Computed values

VFeMnGeN (Fmmm, No. 69)
functional: PBEsol+DMFT
largest persistent d-electron local moment in the paramagnet: 1.456 μB
largest instantaneous d-shell magnetic moment: 2.447 μB
m*/m_band: 2.269

ZrNbRuC (P-6m2), Ti substituting for Nb, 1 in 8
functional: PBEsol+DMFT
largest persistent d-electron local moment in the paramagnet: 0.102 μB
largest instantaneous d-shell magnetic moment: 1.674 μB

MnCo3Ga2 (P-3m1)
functional: PBEsol+DMFT
largest persistent d-electron local moment in the paramagnet: 3.370 μB
largest instantaneous d-shell magnetic moment: 3.565 μB

Ca2TiNi3As4 (C222, No. 21), P on the As site (P_As) (site 2 of 3), site fraction 1/12
functional: PBEsol+DMFT
largest persistent d-electron local moment in the paramagnet: 0.256 μB
largest instantaneous d-shell magnetic moment: 1.651 μB